Simulation summary

The (10-10) surface of Ca3RhGa3Ge2 (space group P-62m) (5.9 Å film) was studied in BEEF-vdW, where its electron work function equals 3.56 eV.